DFT results

Crystal, Space group, Theory, Result
tetragonal TaVSi, "P4/nmm, no. 129", r2SCAN meta-GGA, reflectance at a wavelength of 450 nm 53 %; reflectance at a wavelength of 550 nm 55 %; reflectance at a wavelength of 633 nm 54 %; reflectance at a wavelength of 650 nm 54 %
YTeF, P4/nmm, r²SCAN shifted to the HSE06 gap, ordinary-ray index of refraction at a wavelength of 589 nm 3.09; refractive index nc at 589 nm 2.43
trigonal CsNiScBr₆, "P312, no. 149", r²SCAN+U+rVV10, conduction-band effective mass parallel to the ab plane 17 m₀
CrO(OH), R3m, r²SCAN+U+rVV10, average Bader volume per Cr atom 7.8 Å^3; average Bader volume per O atom 12.7 Å^3; average Bader volume per H atom 1.2 Å^3
CuZn2TeO6, P21/c, r2SCAN meta-GGA, net magnetic moment μ 0.00 μB/atom
tetragonal Sc₄HfCu₅, "P4/mmm, no. 123", r2SCAN meta-GGA, bare plasma frequency ωpl 4.58 eV; root-mean-square Fermi velocity 4.48 ×10⁵ m/s; ρλ 11.1 ×10⁻¹⁶ Ω m²; minimum plasma energy ħω_p 4.13 eV; maximum Drude plasma frequency 4.79 eV; resistivity × MFP along the best axis 10.1 ×10⁻¹⁶ Ω m²
YMg5Au6, P2/m, r2SCAN meta-GGA, real part of the dielectric function at 633 nm -23; imaginary part of the relative permittivity at 633 nm 13
Bi(IO3)3, P21/c, r2SCAN meta-GGA, average Bader volume per Bi atom 16.7 Å^3; average Bader volume per I atom 16.6 Å^3; average Bader volume per O atom 15.2 Å^3
orthorhombic MnNbTe₅, "Cmcm, no. 63", r²SCAN+rVV10, average volume per atom 27.9 Å³ per atom
monoclinic C₁₂H₁₄CoLiN₁₀O₂, "C2/c, no. 15", r²SCAN+rVV10, average Bader volume per Li atom 3.1 Å^3; average Bader volume per Co atom 7.7 Å^3; average Bader volume per C atom 10.7 Å^3; average Bader volume per O atom 19.6 Å^3; average Bader volume per N atom 19.4 Å^3; average Bader volume per H atom 3.7 Å^3
orthorhombic Ba₃Au₄Sn₄, "Immm, no. 71", r2SCAN meta-GGA, real part of the dielectric function at 633 nm -5.3; imaginary part of the relative permittivity at 633 nm 12
hexagonal RhAuZn, "P6₃/mmc, no. 194", r2SCAN meta-GGA, electronic density of states at the Fermi level N(EF) 0.16 per eV per atom